Computed values

When gaseous AsF4 (name: arsenic tetrafluoride) is calculated with ωB97M-V//ωB97X-D3(BJ), the F 2p character of the excess-electron orbital in the relaxed anion is 54 %, the As 4s character of the excess-electron orbital in the relaxed anion is 26 %, the As 4p character of the excess-electron orbital in the relaxed anion is 17 % and the RMS radius of the excess-electron orbital in the relaxed anion is 1.8 angstrom.